Calculated properties

DFT-HSE06 predicts that Al on Mg's site next to Li on Mg's site in MgO in Fm-3m (in its lowest form at each charge) (remark: the supercell may bias an open shell's anisotropy; a charge isn't stable at this strain; not checked against measurements) has a (+1/0) transition level above the valence band maximum under -2% biaxial (001) in-plane strain, for the lowest-energy orientation of -0.021 eV.
LAK on r2SCAN geometries gives a Ga atom (bonded to 5 O; 3.72 Å from the defect) at an O vacancy with one H 2.3 Å away (charge -1; as H on metal; the missing O was bonded to 3 Ga; the metals nearest to the vacant site are Ga at 1.0 Å, Ga at 1.7 Å, Ga at 3.0 Å, Ga at 3.5 Å and Ga at 3.6 Å) in Ga2O3 with an amorphous structure (remark: such values missed their lab check; a learned potential made the glass; metals trap two of the electrons; includes a lasting rearrangement of the glass; the sign means little, as η is near 1) a gallium-71 quadrupolar coupling C_Q of -14.7 MHz.
r2SCAN+rVV10//rev-vdW-DF2 predicts that CH3CH2OH* → CH2CH2OH* + H*, Ru(0001), 1.9 chd nm⁻² precoverage (1.59 nm² cell, chd: 1,3-cyclohexadiene) (remark: the same calculation in rev-vdW-DF2 missed its lab check on clean surfaces' barriers) has an activation barrier relative to the adsorbed reactant of 0.73 eV and an activation barrier for the back reaction starting from separately adsorbed products of 0.98 eV.
DFT-r2SCAN gives an O atom (bonded to 3 In and 1 Zn; 3.28 Å from the defect) at an O vacancy holding one H (charge +1; as H on metal; the missing O was bonded to 3 In and 1 Zn; nearest metals Zn at 2.0 Å, In at 2.3 Å, In at 2.4 Å, In at 2.8 Å and In at 2.8 Å) in amorphous In-Ga-Zn oxide (In:Ga:Zn = 5:1:6) (remark: not checked against measurements; a learned potential made the glass; without the cell's charged background, about 0.2 eV higher per unit of positive charge; with the core hole its sign may differ) an O 1s BE shift (initial state only) vs. mean O BE of the defect-free film of 0.41 eV and a ΔE_B(O 1s, initial state) with respect to the same site in the defect-free cell of -0.05 eV.
rev-vdW-DF2 predicts that outward N diffusion at stepped Mo(321) (5.4 N/nm² adlayer (3/cell), weakest-bound atom, 2.15–4.3 Å deep → subsurface ≤ 2.15 Å deep, most stable site of each range, rest on the surface) (remark: not checked against measurements; a whole plane shifted sideways, so it may depend on the slab's size) has a ZPE-uncorrected overall barrier of 1.13 eV, a shift in activation energy due to zero-point vibrations of -0.02 eV and a frequency factor at 300 °C of 7.2e+12 s⁻¹.
rev-vdW-DF2 gives a lone antimony adatom on otherwise adsorbate-free β-Si3N4(0001) (remark: the same calculation in r2SCAN+rVV10 missed its lab check on barriers; the surface is metastable, as it has a lower form) an E_a for hopping along the fast-diffusion direction of 1.402 eV.
optB86b-vdW predicts that a bilayer heterojunction with a SnS2 top layer and a polar CuGaP2Se6 bottom layer (√3×√3 SnS2 on the Cu-free side of the 1×1 polar layer, rotated 30°, polar layer strained to match and polarized away from the interface) (remark: not checked against measurements) has an electrostatic potential offset of the upper vacuum from the lower vacuum of -0.493 V.
DFT-r2SCAN predicts that Nb-for-Ta substitution in amorphous Ta75Si25 (avg. over sites) (remark: not checked against measurements; a learned potential made the glass; sites were chosen for an easy hop of the host's atom) has a binding energy to a neighboring Ta vacancy (positive = attractive) of 0.06 eV, a jump barrier into an adjacent tantalum vacancy of 0.52 eV and a ΔQ relative to Ta self-diffusion (ΔE_m − E_b, vacancy mechanism, E_b > 0 for attraction) of -0.16 eV.